a-InGaZnO₄ (cooled at 270 K/ps) with interstitial H (averaged over O sites with 1 In + 2 Zn neighbours) was studied in r2SCAN (remark: a learned potential made the glass; not checked against measurements), where its E − ⟨E⟩ over O sites at q = +1 equals -0.63 eV.